Simulation summary

Q: What does HSE06 give for CaTiCl6 (R-3m)?
A: The ρ is 1.634 g/cm3, the ⟨dNN⟩ is 2.395 angstrom, the a is 12.49 angstrom, the cell parameter along the c axis is 6.780 angstrom and the average first-shell bond length around the Cl site is 2.343 angstrom.

Task: estimate the r2SCAN result for HgPbF6 (R-3).
Answer: ρ 6.773 g/cm3, ⟨dNN⟩ 2.107 angstrom, a 5.296 angstrom, cell parameter along the c axis 15.80 angstrom and average distance from the Pb site to its 6 nearest neighbors 2.081 angstrom

Q: What does r2SCAN give for ZrTa7C4 (Pm)?
A: The ρ is 13.74 g/cm3, the ⟨dNN⟩ is 2.184 angstrom, the a is 4.988 angstrom, the lattice constant b is 3.110 angstrom, the cell parameter along the c axis is 10.95 angstrom and the angle between the a and c axes of the conventional cell is 90.00 degrees.

Task: estimate the r2SCAN result for Cd2Hg6S5Se3 (P3m1).
Answer: ρ 6.946 g/cm3, ⟨dNN⟩ 2.589 angstrom, a 4.258 angstrom, cell parameter along the c axis 27.79 angstrom and average distance from the Cd site to its 4 nearest neighbors 2.591 angstrom

Task: estimate the PBEsol result for Hf3RuRh2 (P4/mmm).
Answer: ρ 13.94 g/cm3, ⟨dNN⟩ 2.787 angstrom, a 3.236 angstrom, cell parameter along the c axis 9.585 angstrom and average distance from the Ru site to its 8 nearest neighbors 2.787 angstrom

Q: What does r2SCAN give for Ba2MgS3 (P-3m1)?
A: The ρ is 4.004 g/cm3, the ⟨dNN⟩ is 2.964 angstrom, the a is 4.245 angstrom, the cell parameter along the c axis is 10.50 angstrom and the average distance from the Mg site to its 6 nearest neighbors is 2.793 angstrom.

Task: estimate the PBEsol result for VCo2Ga (P4/mmm) (ordered, space group P4/mmm, 33% unlike pairs).
Answer: ρ 8.537 g/cm3 and ⟨dNN⟩ 2.455 angstrom

Q: What does r2SCAN give for TaIrNi2 (P4/mmm)?
A: The ρ is 15.60 g/cm3, the ⟨dNN⟩ is 2.631 angstrom, the a is 3.721 angstrom, the cell parameter along the c axis is 3.773 angstrom and the average distance from the Ir site to its 12 nearest neighbors is 2.643 angstrom.

Task: estimate the r2SCAN result for Mo2Mn3Al (Cmmm).
Answer: ρ 8.341 g/cm3, ⟨dNN⟩ 2.518 angstrom, a 4.167 angstrom, lattice constant b 12.37 angstrom, cell parameter along the c axis 2.965 angstrom and average distance from the Mo site to its 8 nearest neighbors 2.539 angstrom

Q: What does PBEsol give for alpha-pentatantalum trisilicide (I4/mcm) (remark: doubtful)?
A: The ρ is 13.17 g/cm3 and the cell parameter along the c axis is 5.066 angstrom.
In the lab, it shows a density of 13.06 g/cm³ (given as specific gravity) and c = 5.06 Å (T1, tetragonal).

Q: What does r2SCAN give for strontium orthoplumbate (I4/mmm)?
A: The ρ is 6.494 g/cm3, the ⟨dNN⟩ is 2.197 angstrom, the a is 4.246 angstrom, the cell parameter along the c axis is 12.66 angstrom and the average distance from the Pb site to its 6 nearest neighbors is 2.130 angstrom.

Task: estimate the r2SCAN result for SbGa3N2P2 (P3m1).
Answer: ρ 5.272 g/cm3, ⟨dNN⟩ 2.081 angstrom, a 3.303 angstrom, cell parameter along the c axis 14.03 angstrom and average first-shell bond length around the Ga site 1.997 angstrom